First-principles data

With HSE06 with spin-orbit coupling, we obtain for GaSn2Bi (I-42d, tetragonal) a calculated VBM–CBM gap of 0.00 eV.
Calculations on the (110) surface of Co2FeGa (Fm-3m) with RPBE yield a N adsorption energy (RPBE) of -0.48 eV.
With HSE06, we obtain for cubic perovskite barium metasilicate a calculated lowest direct bandgap of 3.33 eV, a bandgap calculated with spin–orbit coupling (SOC) of 3.21 eV, a density of 6.59 g/cc and an energy relative to the most stable decomposition products of 554 meV/atom. When BaSiO3 (P212121) is measured, the density is 4.4 g/cm³.
With r2SCAN+rVV10, we obtain for ZnBe2S3 (Fdd2) an Eb (hydrogenic donor) of 105.1 meV, an orbit radius of a donor electron in the hydrogenic model of 8.9 Å and a static permittivity εs in the screened Coulomb potential of a point charge of 7.7.